First-principles data

## bixbyite In2O3 in Ia-3, Ge–N defect pair (GeIn–NO), charge +3, spin 1/2, on the In site with 6 O at a mean 2.19 Å, about C1 symmetry, nucleus: In with 5 O at 2.09 to 2.17 Å, 3.03 Å from the atom with the most spin
DD-PBE0 on HSE06 geometries results
CQ(¹¹⁵In): 326 MHz
N↑ − N↓ in the atom's Voronoi cell: 0.004 electrons

## ZnGaInO4 in P2/m, W–vacancy defect pair (WIn–VZn), Ga and Zn ordered in rows, charge +2, spin 1/2, on the In site with 6 O at a mean 2.19 Å, about C1 symmetry, nucleus: In with 6 O at 2.13 to 2.29 Å, 3.27 Å from the atom with the most spin
DD-PBE0 on HSE06 geometries results
remark: not fully relaxed
CQ(¹¹⁵In): 197 MHz
N↑ − N↓ in the atom's Voronoi cell: -0.001 electrons